{"compound": "hydroxylated monoclinic HfO2(-111) surface (2.3 terminal OH/nm², 2.3 bridging OH/nm²)", "system": "C atom (bonded to 3 H and Al, and to Hf of the surface) of intact adsorbed AlMe2(OiPr), adsorbate coverage of 0.76 per nm²", "method": "HSE06 ΔSCF on r2SCAN+rVV10 geometries", "remark": "not checked against measurements", "core-level C 1s binding-energy shift (relative to C bonded to 3 H and Al in gaseous AlMe2(OiPr), 1.95 Å from its heavy neighbour) [eV]": -1.50}
{"compound": "SiO2 (amorphous, 4.1 surface OH per nm²)", "system": "C atom (in a molecule with no bond to the surface; bonded to 2 H, N and C; one of 2 alike) of intact adsorbed HNEt2, adsorbate coverage of 0.69 per nm²", "method": "r2SCAN ΔSCF on r2SCAN+rVV10 geometries", "remark": "not checked against measurements; one small patch, and a learned potential made the glass; the surface is metastable, as it has a lower form; at best metastable, as a reacted form is lower", "core-level C 1s binding-energy shift (relative to C bonded to 2 H, N and C in gaseous HNEt2) [eV]": -0.12, "initial-state part of the C 1s shift (relative to C bonded to 2 H, N and C in gaseous HNEt2) [eV]": 0.70, "final-state (screening) part of the C 1s shift (relative to C bonded to 2 H, N and C in gaseous HNEt2) [eV]": -0.82}